Task: estimate the transition-state theory on r2SCAN+rVV10 result for one He atom in amorphous In2O3 (at one cell's bottleneck, in a ring of 4 In and 4 O atoms, centred 1.68 Å from the nearest atom of the undisturbed glass, closest contact He to O 2.03 Å) (remark: not checked against measurements; a learned potential made the glass; a lower path may be missing; uncertain by an order of magnitude or more; a real film may be far more permeable).
Answer: log₁₀ gas permeability in mol·m/(m²·s·Pa), that cell, dilute limit, 25 °C -48.1, log₁₀ gas permeability in mol·m/(m²·s·Pa), that cell, dilute limit, 200 °C -35.2 and log₁₀ gas permeability in mol·m/(m²·s·Pa), that cell, dilute limit, 400 °C -28.7

Q: What does DFT-HSE06 give for a Ge dangling bond (backed by three O) after F addition, near the GeO₂/Ge(111) interface (5.9 angstroms inside the GeO₂ (amorphous) from interface 2) (remark: one site in one model; its depth differs with its charge; the site was built around H, so may be tight; a lower structure may be missing; not checked against measurements)?
A: The passivation energy relative to F₂ molecules (negative if exothermic) with the Fermi level at Ge midgap is -4.33 eV and the passivation energy with HF, releasing 1/2 H₂ (negative if exothermic, Fermi level at Ge midgap) is -1.43 eV.

Q: What does B3LYP-D4/C-PCM with no outer waters give for the aqueous [Sn(NH₃)(OH)(H₂O)₂]⁺ ion (distorted seesaw, singlet)?
A: The length of the O–H bond to the most positive H atom is 0.972 angstrom, the ZPE is 255.5 kJ/mol and the coordination number of Sn is 4.

Q: What does rev-vdW-DF2 give for the band of the bend of CH bonded to two C (mixed with the bend of CH bonded to two C and Cu; the 7th highest in wavenumber of 8 such; one mode per cell) at the reacting site after the step aniline → NHPh* + H* (aniline dissociates at a bond to H) on bare Cu(111) (0.9 nm² cell) (remark: not checked against measurements; the product may have lower forms)?
A: The per-cell infrared absorption intensity for light polarized normal to the surface is 0.3 km/mol.

Q: What does ωB97M-V//r2SCAN+rVV10 give for the reaction Zr(OH)2* + 2 F* → ZrF2(OH)2(g) at the added Zr atom (originally bonded to 6 F) on β-ZrF4(100) with one added ZrF4 unit (1.54 nm² cell) (remark: not checked against measurements)?
A: The energy cost of releasing the etch product from the surface into the gas phase is 2.66 eV.

Task: estimate the RPBE result for a single V adatom on TiN(111), with a full layer of O in the places of the next N (remark: the same calculation in r2SCAN+rVV10 missed its lab check on barriers; functionals disagree on its spin; an idealized termination).
Answer: adatom migration barrier for hopping in the most favourable direction 0.823 eV

Q: What does DD-PBE0 on HSE06 geometries give for Fe on Ga's site next to Si on Ga's site in beta-Ga2O3 (C2/m) (charge +1, spin 5/2, on the Ga site with 4 O at a mean 1.84 Å and the Ga site with 6 O at a mean 2.00 Å, about Cs symmetry, nucleus: Fe with 6 O at 1.95 to 2.12 Å, part of the defect and with the most spin) (remark: transition-metal guests' couplings missed their lab check; the orbital term is left out, and may be large)?
A: The ⁵⁷Fe Fermi contact coupling is -21.1 MHz and the iron-57 axial hyperfine constant (A∥ − A_iso)/2 is -0.07 MHz.

Task: estimate the HSE06 on r2SCAN geometries result for an O atom (bonded to 2 In and 1 Ga at 1.92 to 2.14 Å) in amorphous In-Ga-Zn oxide (In:Ga:Zn = 3:2:1) (defect-free, quenched sample 4) (remark: such values missed their lab check; a learned potential made the glass).
Answer: ¹⁷O quadrupole coupling C_Q (eQV_zz/h) 4.52 MHz

Q: What does BEEF-vdW on rev-vdW-DF2 geometries give for an ordered monolayer of C6H6O (R-OH → RO* + H*, R = phenyl, H* on a surface anion) on clean wz-ZnO(101̄0) surface (remark: not checked against measurements; a small difference, which magnifies errors)?
A: The differential reaction energy per molecule from 2.39 to 2.98 molecules/nm² (negative = favorable) is -1.8 eV and the differential reaction energy per molecule from 2.98 to 3.98 molecules/nm² (negative = favorable) is -0.5 eV.

Task: estimate the ωB97M-V//ωB97X-D3(BJ) result for the gas-phase ion-pair formation e⁻ + ScEt3 → ScEt2⁺ (rearranged) + C2H5⁻ + e⁻ (remark: not checked against measurements).
Answer: thermodynamic threshold (T = 0 K) 8.41 eV

Task: estimate the rev-vdW-DF2 result for a bilayer of MoSiGeN4 (N-Si-N-Mo-N-Ge-N from the bottom) on WSi2N4 midway between AbBcBbA BaAcAaB and AbBcBbA CbBaBbC stacking (site letters run upward, cations lowercase and anions uppercase, layers constrained to equal in-plane lattice constants) (remark: not checked against measurements).
Answer: energy relative to AbBcBbA BaAcAaB stacking 35.26 meV per unit cell, vertical separation between the closest atomic planes of neighboring layers 3.092 angstrom and electrostatic potential step Δφ across the slab (vacuum above minus below) -568.8 mV

Task: estimate the B3LYP-D4/C-PCM result for the first transition state in the aqueous oxidation of the Si-B bond of SiF3-BH3⁻ (a cluster model of boron-doped silicon) by peracetic acid (3 further explicit waters, etchant at 1 mol/L, multistep oxidation; at this point: Si-O forms and 2 H transfers).
Answer: distance between the central Si and the leaving B 2.001 angstrom, imaginary-mode frequency νi (magnitude) 560 cm⁻¹, Si-O distance (forming bond) 1.946 angstrom and ∠(forming bond, bond to LG) 89 deg

Task: estimate the LAK + defect scattering theory result for an oxygen interstitial defect adjacent to an yttrium vacancy in Al₂Y (Fd3̄m) (remark: not checked against measurements).
Answer: dρ_0/dc (c → 0) 55.7 μΩ cm per at.%

Q: What does a mean-field microkinetic model on optB88-vdW//rev-vdW-DF2 (worse than guessing on published processes) give for thermal atomic layer deposition of W on W(110) using WH2Cp2 followed by O₃ (doses: 10 Pa for 2 s then 100 Pa for 10 s, with 5 s purges) (remark: this model missed its lab check; the growth of metal is probably false, as such processes give oxides; the precursor already loosens a ligand as it lands; the model has no sink for the precursor's carbon, so any that stays limits growth; no sign that the precursor is stable; saturation is unsure, as dense layers rebuild the surface)?
A: The T_max of the ALD window (temperature scan from 50 to 400 °C) is 400 °C.

Task: estimate the DFT-PBEsol result for adsorbed atomic H on the (111) surface of Rh (Fm-3m) (unreconstructed, with the B step (close-packed, with a triangular microfacet), on the vicinal (332) surface with terraces 12.3 Å wide, one H per 8.0 Å of step, with H at the step, in an fcc hollow, bonded to 2 Rh of the step's edge and 1 Rh of the terrace).
Answer: height relative to the unrelaxed step edge 0.92 angstrom, lateral offset from the unrelaxed step edge toward the lower terrace -0.76 angstrom and shortest hydrogen-rhodium distance 1.84 angstrom

Task: estimate the r2SCAN on HSE06 geometries result for Ti on Mg's site next to a vacancy of O in MgO (Fm-3m) (charge -1, spin 3/2, about C4v symmetry, nucleus: Ti with 5 O at 2.23 to 2.36 Å, part of the defect and with the most spin) (remark: transition-metal guests' couplings missed their lab check; much of the isotropic part may be the PAW potential's error; the orbital term is left out, and may be large; in a test radical the isotropic part was over 25% off the all-electron value).
Answer: ⁴⁷Ti isotropic hyperfine coupling constant -3.65 MHz

Q: What does RPBE on r2SCAN geometries give for Zr migration by the vacancy mechanism in Ni2Al3 (P-3m1) (on Ni's site, paired with a vacancy of Ni) (remark: the same calculation in r2SCAN missed its lab check; an upper bound)?
A: The Q at fixed vacancy concentration is 1.73 eV.

Task: estimate the DFT-PBEsol result for the band of the symmetric Mo-O stretch of O bonded to Hf and Mo (one mode per cell) at the reacting site before the step O-MoO2Cl* + H2O → O-MoO2(OH)* + HCl (earlier: MoO2Cl2 binds at O-H and loses Cl as HCl) on hydroxylated (1̄11)-oriented monoclinic HfO₂ surface with 2.3 × 10¹⁴ terminal and 2.3 × 10¹⁴ bridging OH per cm² (cell covering 1.3 square nanometres) (remark: such values missed their lab check in r2SCAN+rVV10).
Answer: harmonic vibrational frequency 863 cm⁻¹

Q: What does ωB97X-D3(BJ) give for the AlCl₃ + HBr → AlBrCl₂ + HCl protolysis transition state in the gas phase (singlet pathway)?
A: The absolute frequency of the imaginary mode is 630 cm⁻¹ and the sum of Hirshfeld charges on the atoms of the first reactant is -0.09 e.

Q: What does r2SCAN on HSE06 geometries give for oxygen incorporated on the phosphorus sublattice adjacent to silicon incorporated on the indium sublattice in ZB indium phosphide (charge +1, spin 1/2, about Cs symmetry, nucleus: In with 4 P at 2.55 to 2.58 Å, 4.17 Å from the atom with the most spin, mean of 2 alike) (remark: this charge is never the stable one)?
A: The ∫(ρ↑ − ρ↓) dV over the atom's Voronoi cell is 0.008 electrons.

Task: estimate the DD-r2SCAN result for chromium incorporated on the boron sublattice in boron nitride (BN) (F4̄3m) (spin magnetic moments of 2 and 3 μB in charge states +1 and 0, respectively) (remark: such values missed their lab check).
Answer: Eem^vert (e⁻ capture, initial q = +1) 2.91 eV, vertical absorption energy for exciting an electron from the defect at charge 0 to the conduction band 4.31 eV, Eem^vert (h⁺ capture, initial q = 0) 2.37 eV and vertical hole photoionization energy of the defect in charge state +1 3.77 eV

Task: estimate the PW6B95-D3(BJ)//ωB97X-D3(BJ) result for the vapor-phase conversion of RuCl₄ and SiH₂Cl₂ into RuHCl₃ and SiHCl₃ by exchange of ligands (remark: not checked against measurements; a ground state's spin is unsure).
Answer: enthalpy change from reactants to products at 298 K -70.2 kJ/mol

Q: What does DFT-HSE06 give for gold incorporated on the hafnium sublattice in ordered Hf₀.₅Zr₀.₅O₂ (Pc) (spin magnetic moments of 0 and 1 μB in charge states +1 and 0, respectively) (remark: the host also self-traps holes; such energies were too low in their lab check)?
A: The vertical hole photoionization energy of the defect in charge state +1 is 3.02 eV.

Q: What does DD-r2SCAN give for antisite silicon on the carbon sublattice adjacent to a fluorine interstitial defect in 4H-silicon carbide (lowest-energy configuration for each charge state) (remark: not checked against measurements)?
A: The P_min (q = +1, EF at VBM), lowest principal value of the elastic dipole tensor Pij (P > 0 for expansion) is 28.6 eV, the elastic dipole tensor, middle principal component, q = +1, EF at VBM, positive if the defect expands the lattice is 31.1 eV and the most positive principal value of the elastic dipole tensor for charge state +1, Fermi level pinned at the VBM (positive for an expansive defect) is 38.5 eV.